DFT results

r2SCAN meta-GGA predicts that Ni3InGeSi [P-6m2] has a density of 7.61 g/cm³, an energy above competing phases of 29 meV/atom, a cohesive energy of 4.48 eV/atom and a states at Fermi level of 0.26 per eV per atom.